DFT results

Na2LiSb in P63/mmc (start: r²SCAN) was studied in G₀W₀@r²SCAN, where its least direct gap by G0W0 from r2SCAN equals 1.83 eV and its excess of the least direct gap over the band gap by G0W0 from r2SCAN equals 0.00 eV.
Within r2SCAN meta-GGA, kyawthuite (bismuth antimonate) is found to have a density of 8.31 g/cm³, an energy above competing phases of -73 meV/atom and a cohesive energy of 4.21 eV/atom.
SrCd2Sb2 in P-3m1 was studied in HSE06 hybrid DFT, where its computed band gap equals 0.64 eV.
Within r2SCAN meta-GGA, Mg2PdH6 in Fm-3m is found to have a density of 3.73 g/cm³, an energy above competing phases of 222 meV/atom, a cohesive energy of 2.42 eV/atom and a states at Fermi level of 0.10 per eV per atom.